Computed values

We ran harmonic transition-state theory on RPBE//rev-vdW-DF2 on H transfer from adsorbed cyclo[CH2CH2CH2CHCHCH] to the Ir(100) surface to form adsorbed chd (chd: 1,3-cyclohexadiene) and found that its log10(kf/s⁻¹) at 200 °C is 9.1, its log10(kf/s⁻¹) at 300 °C is 9.9, its log10(kf/s⁻¹) at 400 °C is 10.4 and its log10 of the reverse rate constant in s⁻¹ at 300 °C, per site at unit coverages is 5.0.
We ran harmonic transition-state theory on rev-vdW-DF2 on the reaction Ru(CH3)Cp(CO)2* → Ru(CH2)Cp(CO)2* + H* on Ru(0001) precovered with 7.5 CO per nm² (surface cell area 1.59 nm²) (remark: this method missed its lab check on clean surfaces' barriers; may be too fast, as any rise to the separated fragments isn't counted) and found that its log10(kf/s⁻¹) at 200 °C is 9.9, its log10(kf/s⁻¹) at 300 °C is 10.4, its log10(kf/s⁻¹) at 400 °C is 10.7 and its base-10 logarithm of the reaction probability per incident gas molecule at 300 °C, if not blocked by the layer is 0.0.